Calculated properties

ωB97M-V//r2SCAN+rVV10 with a CCSD(T) cluster correction run on chlorine-passivated germanium (001) surface with 2×1 periodicity, reaction SiH2(g) + Cl* → SiH2Cl* (insertion in a surface bond) at a surface Sn atom next to Ge, surface cell area 2.56 nm² (remark: not checked against measurements; a lower path may exist; a structure isn't fully relaxed) finished: transition-state energy (relative to the separated reactants) = -1.34 eV
r²SCAN run on •Si≡O_3 centre near the Si(001)/SiO2 interface (model 4), 3.3 Å into the amorphous SiO2 from interface 1, total charge 0, reaction: Si• + HF → Si-F + H (remark: one path at one site in one model; not checked against measurements) finished: reaction energy from separated reactants to separated products = -1.04 eV
transition-state theory on r2SCAN+rVV10 run on hydroxylated α-Al2O3(0001), with 15.3 bridging OH per nm², reaction O-InMe2* + H2O → O-InMe(OH)* + CH4 (co-reactant's ligand exchange; following O-H* + InMe3 → O-InMe2* + CH4; the grafted In is bonded to one O and one OH of the surface), 1.37 nm² cell (remark: this method missed its lab check on barriers) finished: log10 of the rate constant of crossing the barrier in s⁻¹ (from the adsorbed state, 300 °C) = 5.4, log10 of the rate constant of crossing the barrier in s⁻¹ (from the adsorbed state, 400 °C) = 6.6
r2SCAN+rVV10 run on one C atom on a free-standing trigonal prismatic (1H) WSe2 monolayer with one top-plane Se atom removed, landing site on approach from below (remark: bonds of the sheet break open) finished: calculated gap between the filled and empty levels at Γ (in a periodic sheet of 80 atoms) = 1.45 eV
B3LYP-D4/C-PCM with 12 explicit outer waters run on [Cd(H3SiO4)2(H2O)4] (solvent: water), octahedral, singlet, ligand bound by 2 O, protonated at O ×6; ligand, in any protonation state: silicate finished: mean bond length from Cd to the ligand's O = 2.269 Å, mean bond length from Cd to water = 2.391 Å, number of hydrogen bonds donated to the outer waters = 8, number of hydrogen bonds accepted from the outer waters = 7
r²SCAN run on vanadium disilicide (VSi2) (P6222, no. 180), B bound to the Si vacancy, B coordinated by 5 Si and 5 V finished: Bader charge of B = -0.80 e, Bader volume of B = 11.1 Å³
r²SCAN run on In2O3 (amorphous), In atom (bonded to 6 O; 3.13 Å from the defect) at interstitial H (charge -1; as H on metal; nearest metals In at 1.7 Å, In at 3.1 Å, In at 3.1 Å, In at 3.2 Å and In at 3.5 Å) (remark: not checked against measurements; a learned potential made the glass; usually not the lowest form at this charge; includes a lasting rearrangement of the glass; without the cell's charged background, about 0.2 eV higher per unit of positive charge; with the core hole its sign may differ) finished: initial-state In 1s binding-energy shift (relative to its element's mean in the defect-free film) = 0.14 eV, initial-state In 1s binding-energy shift (relative to the same atom without the defect) = 0.24 eV
HSE run on Si dangling bond with N, N, O back bonds plus an extra NH2, near the interface of Si4O5N2 and Si(001), in the amorphous Si4O5N2, 4.1 Å away from interface 1 (remark: one site in one model; the passivant also bonds to other atoms) finished: net spin moment (charge state 0) = 0.00 μB
HSE run on anatase (titanium dioxide), complex formed by H at an interstitial site and an Y-on-Ti substitution, charge +1, spin 1/2, about Cs symmetry, nucleus: Ti with 6 O at 1.83 to 2.13 Å, 2.13 Å from the atom with the most spin (remark: a lower, rearranged state exists) finished: principal ⁴⁷Ti hyperfine value (smallest in size) = 2.48 MHz, principal ⁴⁷Ti hyperfine value (middle in size) = 2.82 MHz, principal ⁴⁷Ti hyperfine value (largest in size) = 3.00 MHz, core-polarization part of the isotropic ⁴⁷Ti hyperfine coupling = -0.93 MHz
HSE run on wurtzite AlN (P63mc), B on Al's site next to interstitial N, charge +1, spin 1, about Cs symmetry, nucleus: N with 1 B at 1.61 Å and 3 Al at 1.90 to 1.96 Å, 2.45 Å from the atom with the most spin, mean of 2 alike (remark: the ground state is unsure) finished: net p spin on the atom (in its PAW sphere) = 0.027 electrons
r2SCAN ΔSCF run on amorphous 1:4:1 indium-gallium-zinc oxide, O atom (neighbours Ga at 1.88 Å (which has 4 O), Ga at 1.95 Å (5 O), Ga at 1.96 Å (4 O); 3.83 Å from the defect) at an O vacancy holding one H (charge +1; as H on metal; the missing O was bonded to 2 Ga and 1 Zn; nearest metals Ga at 1.7 Å, Ga at 2.2 Å, Zn at 2.7 Å, Ga at 2.9 Å and Ga at 3.5 Å) (remark: not checked against measurements; a learned potential made the glass; without the cell's charged background, about 0.2 eV higher per unit of positive charge) finished: core-level O 1s binding-energy shift (relative to its element's mean in the defect-free film) = 0.74 eV
r2SCAN on r2SCAN+rVV10 geometries run on SiN:H (Si-rich, amorphous, H content 13 at.%, model Si52N56H16), one N2 molecule, deepest energy well in a single cell, centered 2.54 Å from the closest atom of the undisturbed matrix, with a closest contact of 2.44 Å between N and H (remark: not checked against measurements; the glass is a bond-switching model; for the intact gas, which may also react with the glass) finished: solution energy (from the free gas, negative if bound) = 0.09 eV
rev-vdW-DF2 run on SiHI3 on PF3-precovered (2.9 nm⁻²) Ni-terminated δ-Ni2Si(100), b<a<c, 1.05 nm² surface supercell (remark: the layer rearranges into a higher form than its reference, and a lower one may exist; an adsorbate has partly split; an adsorbed state may be short-lived) finished: shortest bond from adsorbate I to surface Ni = 2.54 Å, shortest bond from adsorbate Si to surface Ni = 2.23 Å, shortest bond from adsorbate H to surface Ni = 1.57 Å, longest I-Si bond length within the adsorbate = 3.13 Å, Si-H bond length within the adsorbate = 1.74 Å
r²SCAN run on oxygen vacancy near the interface of a HfO2/SiO2 bilayer on (001)-oriented Si0.75Ge0.25 strained to the lattice parameter of Si, 1.2 Å into the amorphous SiO2 from interface 1, the upper (001) face of Si0.75Ge0.25 against SiO2, total charge 0, reaction: Si-Si + H2O → Si-OH + H-Si (remark: one path at one site in one model; may include a change elsewhere in the stack; not checked against measurements) finished: energy of the initial state relative to the neutral site alone and H2O in the gas = -0.26 eV, energy of the transition state relative to the neutral site alone and H2O in the gas = 0.36 eV, energy of the final state relative to the neutral site alone and H2O in the gas = -2.25 eV
rev-vdW-DF2 run on β-Si3N4(0001) with 6.0 NH2 and 6.0 NH per nm², band of the wag of NH2 bonded to Hf (mixed with the bend of NH bonded to Hf and Si; one mode per cell) at the reacting site after the step N-H* + N-Hf(NH2)3* → (N)2Hf(NH2)2* + NH3 (earlier: HfCl4 binds at N-H and loses Cl as HCl, then NH3 replaces the grafted group's Cl with NH2, releasing HCl (three times)), 1.5 nm² cell (remark: such values missed their lab check in r2SCAN+rVV10; the product may have lower forms; less sure, as it couples to atoms that were held) finished: harmonic wavenumber = 432 cm-1
HISS run on monoclinic zirconia, La-on-Zr substitution, M_tot = 3 μ_B at q = +2, M_tot = 2 μ_B at q = +1 (remark: the same atoms are lower as another defect; the host itself traps this carrier about as well; this method missed its lab check) finished: transition level above valence band (+2/+1) = 0.85 eV, transition level below conduction band (+2/+1) = 5.29 eV
r2SCAN with half a core hole run on amorphous InGaZnO4 of low density (5.53 g/cm³), O atom (of a hydroxyl; neighbours Zn at 2.03 Å (which has 4 O), Zn at 2.05 Å (4 O), In at 2.47 Å (6 O); H at 0.968 Å; 0.97 Å from the defect) at interstitial H (charge +1; as a hydroxyl; nearest metals Zn at 2.5 Å, Zn at 2.5 Å, In at 2.8 Å, Zn at 3.4 Å and In at 3.5 Å), 1 eV broadening, energy scale calibrated to ZnO's measured peak (remark: such values missed their lab check; a learned potential made the glass) finished: onset of the O K-edge absorption (where the cross-section reaches 0.25 Mb) = 533.82 eV, centroid of the O K-edge absorption (over 528 to 548 eV) = 539.75 eV, peak energy of the O K-edge absorption (1st of 3 peaks) = 536.1 eV, peak energy of the O K-edge absorption (2nd of 3 peaks) = 539.2 eV, peak energy of the O K-edge absorption (3rd of 3 peaks) = 545.3 eV
r²SCAN run on NiAl (Pm-3m), Os migration by the vacancy mechanism, on Ni's site, paired with a vacancy of Ni (remark: not checked against measurements; activation energies built on it missed their lab check) finished: migration barrier (in all three dimensions) = 3.97 eV, top of the highest hop in which the guest moves (above the lowest guest-vacancy pair) = 3.97 eV
HSE06 ΔSCF on r2SCAN+rVV10 geometries run on α-cristobalite SiO2(101) slab with single (Q3) silanols at a coverage of 4.9 nm⁻², surface O atom (bonded to H and Si, and to Al of the adsorbate; 0.1 Å below the adsorbate-free surface's top heavy atom) beside the adsorbed product of the step O-H* + O-AlCl2* → (O)2AlCl* + HCl (earlier: AlCl3 monomer binds at O-H and loses Cl as HCl), θ = 0.61 nm⁻² (remark: its lab check passed, but had no case like this; the product may have lower forms) finished: core-level O 1s binding energy (from the vacuum level of the adsorbate-free surface, calibrated to one measured line) = 540.52 eV, core-level O 1s binding-energy shift (relative to the substrate's own line) = 2.57 eV
HSE run on a Si dangling bond (backed by three Si) with added O near the interface of HfO2 on Si(001), 0.7 Å into the Si from interface 2, the lower (001) face of Si against HfO2 (remark: one site in one model; the site was built around H, so may be tight; a lower structure may be missing; the passivant also bonds to other atoms; not checked against measurements) finished: passivation reaction energy (negative if exothermic) exchanging atoms with O2 molecules (Fermi level at mid-gap of Si) = -4.64 eV, passivation reaction energy (negative if exothermic) from H2O, releasing H2 (Fermi level at mid-gap of Si) = -2.03 eV
PBEsol ΔSCF on r2SCAN+rVV10 geometries run on F-terminated monoclinic HfO2(001) (7.6 bridging F/nm²), Mo atom (in F5Mo; bonded to 5 F, and to O of the surface) of reacted MoF6 (split into F5Mo (on Hf and O) and F (on Hf)), θ = 0.95 nm⁻² (remark: its lab check passed, but had no case like this; one of several forms of this termination; the surface is metastable, as it has a lower form; its calibration, in a metal, may not carry over; other products may be lower; less sure, as electrons probably drifted into a level that the hole pulls down; functionals disagree widely; less sure for a transition metal in a compound) finished: core-level Mo 3d5/2 binding energy (from the vacuum level of the adsorbate-free surface, calibrated to one measured line) = 240.20 eV
a mean-field microkinetic model on optB88-vdW//rev-vdW-DF2 (worse than guessing on published processes) run on thermal ALD TiSi2 on an Si-terminated C49-TiSi2 (021) substrate (a < c < b axis convention), with an Ti(CH3CH(CH3)O)4 dose followed by a SiH3N(CH3)2 dose, doses: 10 Pa for 2 s then 100 Pa for 10 s, with 5 s purges (remark: this model missed its lab check; growth from the precursor alone may be false; the model has no sink for the precursor's carbon, so any that stays limits growth; no growth of TiSi2, with solid C favoured; that may be false, as this functional puts deposition too far uphill) finished: net Si growth per cycle (100 °C) = 0.00 atoms/nm², net Ti growth per cycle (100 °C) = 0.00 atoms/nm²
RPBE//rev-vdW-DF2 run on transfer of hfac from adsorbed Ir(hfac)(CO)2 to the Ir(100) surface to leave adsorbed Ir(CO)2, hfac: hexafluoroacetylacetonate (remark: the barrier may be too low, as DFT didn't follow the whole path; it probably has a faster way to split) finished: activation barrier from the adsorbed reactant = 0.83 eV, energy of the transition state relative to the gas-phase reactant = -0.13 eV
GGA-PBEsol run on ZrO2, tetragonal, S.G. P42/nmc, cation sites 6.25% Ca and 12.5% Ta, zero pressure, one Zr26Ta4Ca2O64 SQS (remark: not checked against measurements; the cell is held, and may deform if free) finished: mean optical permittivity = 5.57
harmonic transition-state theory on RPBE//rev-vdW-DF2 run on elementary step CH3CH2I(ads) → CH2CH2I(ads) + H(ads) on Mo(110) at a toluene precoverage of 1.1 nm⁻², 1.75 nm² surface supercell (remark: the path may rise further; any barrier to entering the layer is left out; only an estimate, as no saddle converged; further bonds break past the saddle) finished: log10 of the reaction probability per collision from the gas (300 °C, if the layer doesn't block it) = -3.5
GGA-PBEsol run on Zr (P63/mmc), W on Zr's site at the prismatic ⟨a⟩ edge dislocation, Burgers vector 1/3⟨11-20⟩, line along [0001], glide plane (1-100), one defect per 10.2 Å of line finished: distance from W to its nearest atom (at the core) = 2.66 Å, Löwdin charge of W (at the core) = -0.01 e, distance of its best site from the core's centre = 1.6 Å, excess Voronoi volume of its best site in the clean core = -4.2 %
optB88-vdW//rev-vdW-DF2 run on AlH(CH3)2 adsorbed on the Al-terminated (110) face of Al3Ta after preadsorption of 8.6 CH3O species per nm², 1.4 nm² surface supercell (remark: the layer has a lower arrangement that the search missed; a rough estimate, and no saddle; the path's top lies elsewhere) finished: energy to press the molecule through the layer, relative to the gas = 0.64 eV
r2SCAN on HSE06 geometries run on periclase (magnesium oxide), complex formed by the Mg vacancy and a Ti-on-Mg substitution, charge +1, spin 1/2, about Cs symmetry, nucleus: O with 5 Mg at 2.01 to 2.07 Å, 3.06 Å from the atom with the most spin, mean of 2 alike (remark: HSE06, which gave the structure, may spread the hole too far) finished: quadrupole coupling eQVzz/h of ¹⁷O = 0.95 MHz, net spin on the atom (in its Voronoi cell) = 0.058 electrons
r2SCAN+rVV10 run on CoCp2 adsorbed on bare RuAl(110), coverage 1.00 per nm², intact (remark: this method missed its lab check; partly dissociated, with a bond stretched by over 18%; at best metastable, as a reacted form is lower in r2SCAN+rVV10) finished: adsorption energy (negative if bound) = -2.53 eV
r2SCAN+rVV10 run on amorphous phase of GeO2, reaction Ge-O + HCl → Ge-Cl + H-O of one molecule with one Ge-O bond, site selected as typical, Ge–O distance 1.74 Å, first shell of 4 O for the attacked Ge and 2 Ge for the leaving O, Ge–O–Ge = 126° (remark: a learned potential made the glass; the highest of 2 saddles; rough, as the saddle's unstable mode wasn't resolved; the attacked bond doesn't fully break) finished: zero-point correction to the transition-state energy (relative to the free gas and the empty glass) = 0.12 eV
r2SCAN on HSE06 geometries run on 4H-SiC (P63mc), Be on Si's site next to Ge on Si's site, 4H polytype, charge -1, spin 1/2, on the hexagonal site of Si and the hexagonal site of Si, about C1 symmetry, nucleus: C with 1 Be at 1.83 Å, 2 Si at 1.84 Å and 1 Ge at 1.94 Å, 3.11 Å from the atom with the most spin (remark: in a test radical the isotropic part was over 25% off the all-electron value) finished: isotropic ¹³C hyperfine coupling a = 28.1 MHz, axial ¹³C hyperfine coupling b (A∥ = a + 2b) = 9.07 MHz
HSE06 on r2SCAN geometries run on amorphous In-Ga-Zn oxide (In:Ga:Zn = 10:1:1), Zn atom (bonded to 4 O; 3.53 Å from the defect) at an O vacancy holding one H (charge +1; as H on metal; the missing O was bonded to 3 In and 1 Zn; nearest metals In at 2.2 Å, In at 2.3 Å, Zn at 2.7 Å, In at 2.7 Å and Zn at 3.6 Å) (remark: such values missed their lab check; a learned potential made the glass) finished: quadrupole coupling C_Q of ⁶⁷Zn = 20.7 MHz